Calculated properties

amorphous InGaZnO₄ quenched at 270 K/ps, In atom (bonded to 5 O and 1 H; to 6 O without the defect; 1.98 Å from the defect) at an O vacancy holding two H (charge 0; as two H on metals; the missing O was bonded to 2 In and 2 Ga; nearest metals Ga at 1.8 Å, In at 2.1 Å, Ga at 2.4 Å, In at 2.5 Å and In at 3.6 Å) by HSE06 on r2SCAN geometries (remark: such values missed their lab check, which had only other elements; a learned potential made the glass; the sign means little, as η is near 1) => quadrupole coupling constant C_Q of ¹¹⁵In -143 MHz
gas-phase dissociative electron attachment e⁻ + P(OEt)3 → P(OEt)2⁻ + OEt by PBE0-D3(BJ)//ωB97X-D3(BJ) (remark: not checked against measurements; a structure keeps a stray imaginary mode) => E_th (thermochemical, 0 K) 3.21 eV
α-quartz SiO2(10-10) with 7.6 vicinal silanols per nm², reaction O-H* + HfCl4 → O-HfCl3* + HCl (first ligand exchange), cell cross-section 1.31 nm² parallel to the surface by RPBE//r2SCAN+rVV10 (remark: r2SCAN+rVV10 missed its lab check on barriers; a lower path may exist) => transition-state energy relative to the adsorbed state 0.71 eV, E_TS relative to separated reactants 0.96 eV, reverse reaction barrier relative to the adsorbed product state 0.18 eV, overall energy barrier including desorption (largest rise from any state to a later one) 0.96 eV
single Sb atom on freestanding 1H-WS₂ monolayer with one S vacancy in the top S layer by r2SCAN+rVV10 (remark: not checked against measurements) => E_a for penetration of the sheet from above, from the landing site 7.96 eV, permeation barrier through the sheet from the lower side, relative to the adsorption site where the atom lands 5.19 eV
a-InGaZnO (In:Ga:Zn = 2:1:2), O atom (bonded to 1 In, 1 Ga and 2 Zn at 1.90 to 2.11 Å), sample 1, generated by quenching, no defect introduced by HSE06 on r2SCAN geometries (remark: such values missed their lab check; a learned potential made the glass) => ¹⁷O NMR quadrupolar coupling parameter C_Q 1.51 MHz
gas-phase dissociative electron attachment e⁻ + GeCl2(NCMe) → GeCl(NCMe)⁻ (as loosely held pieces) + Cl, NCMe: acetonitrile by PBE0-D3(BJ)//ωB97X-D3(BJ) (remark: not checked against measurements) => E_th (thermochemical, 0 K) 2.71 eV
gaseous HfCp2(OMe), name: bis(cyclopentadienyl)(methoxo)hafnium by ωB97M-V//ωB97X-D3(BJ) => Hf(5d) character of the hole left by vertical ionisation 68 %, Hf(6s) character of the hole left by vertical ionisation 16 %, C(2p) character of the hole left by vertical ionisation 11 %, hole-orbital RMS radius (vertical ionisation) 1.8 Å
binding of C₃H₂O₄²⁻ to [Cr(H₂O)₆]³⁺ in water to give [Cr(C₃H₂O₄)(H₂O)₄]⁺ and 2 H₂O, ligand, in any protonation state: malonate by ωB97M-V/C-PCM//B3LYP-D4 with no outer waters (remark: the same calculation in ωB97M-V/SMD missed its lab check) => log K for binding at 25 °C 41.5
Zn/Hf co-substituted wurtzite GaN with cation-site fractions of 8.33% Zn and 8.33% Hf, (0001) film, ε_xx = ε_yy = -2%, single SQS cell (Ga₄₀Zn₄Hf₄N₄₈), single ferroelectric domain by DFT-r2SCAN (remark: not checked against measurements) => elastic stiffness C11 355 GPa, elastic stiffness C12 160 GPa, elastic stiffness C13 114 GPa, elastic stiffness C33 375 GPa, elastic stiffness C44 80 GPa
Nb₃Al₂C (niobium aluminum carbide) [P4₁32], r2SCAN-optimized geometry by LAK => average carrier speed at the Fermi level 3.20 ×10⁵ m/s
AlHMe2 adsorbed on fluorinated monoclinic HfO2(-111), with 18.3 F per nm², associative (non-dissociative) adsorption at 0.76 nm⁻² by r2SCAN+rVV10 (remark: not checked against measurements; counts from the monomer, though the vapour can be largely dimers; the surface is metastable, as it has a lower form; at best metastable, as a reacted form is lower in r2SCAN+rVV10; a bond of the surface opens) => adsorption energy, defined as E(adsorbate/surface) − E(surface) − E(free adsorbate) -1.78 eV
HfF₄ (100) surface, top Hf atom (originally bonded to 6 F) carrying 2 CH3COO (the surface has 2 F fewer), simulation cell with a 1.52 nm² cross-section parallel to the surface by r2SCAN+rVV10 => q_Bader(Hf) 2.92 e, total Bader charge of the ligands -1.27 e, outward displacement of the Hf atom -0.05 Å, minimum bond length of the Hf atom to the surface 2.03 Å, number of surface atoms still bonded to the Hf atom 5